Simulation summary

compound  space group  case  method  remark  result
α-cristobalite SiO₂(101) slab terminated by 4.9 single Si–OH groups per nm² of surface  -  etch step (*NH)Si(CH3)3 + HF(g) → *NH2 + SiF(CH3)3(g) (HF breaking the last Si-N back bond), lateral cell size: 1.63 nm²  rev-vdW-DF2//r2SCAN+rVV10  not checked against measurements  E_rxn (non-interacting products minus non-interacting reactants) -0.65 eV; energy of reaction from infinitely separated reactants to surface-bound products prior to desorption -1.13 eV; desorption energy E_des of the volatile product 0.48 eV
monoclinic HfO₂  No. 14  Cuᵢ-Ca_Hf complex, charge 0, spin 1/2, about C1 symmetry, nucleus: Hf with 7 O at 2.00 to 2.27 Å, 3.74 Å from the atom with the most spin  DD-PBE0 on HSE06 geometries  -  atomic spin population (Voronoi partitioning) 0.003 electrons